a free-standing (001) film of 6 cation layers cut from polar orthorhombic (Pca21) Hf0.5Zr0.5O2, polar axis c, Hf and Zr in alternate planes, 1×2 cell, with 2 × (OH⁻ added on the positive face and H⁺ added on the negative face), doped with 1 N for O and 1 F for O per 53 Å² cell, dopants in the middle layers
functional: r2SCAN+rVV10
remark: not checked against measurements
mean number of cations bound to F: 3
mean bond length of F: 2.280 Å
mean Bader charge of F: -0.81 e
mean number of cations bound to N: 4
mean bond length of N: 2.120 Å
mean Bader charge of N: -1.65 e